At the r2SCAN level, the recoil ejection of MgF4 from the surface of initially clean MgO(100) in which O is replaced by 2 F, 5.7 per square nanometre (MgF4 kicked as a unit along the outward surface normal, shared ligands included, bound by 1 Mg-O and 8 F-Mg bonds, Mg 0.16 Å below the topmost atom, 1.41 nm² supercell, T = 0 K) shows a mean Bader charge ⟨q_O⟩ of its bonding partners before the recoil of -1.65 e.